First-principles data

Within HSE06-D3//r²SCAN+rVV10, H2S on hydroxylated monoclinic ZrO2(001) with 7.5 bridging OH per nm² (adsorbed without dissociation, 0.93/nm²) (remark: not checked against measurements) is found to have an adsorption energy E_ads (negative = exothermic) of -0.61 eV.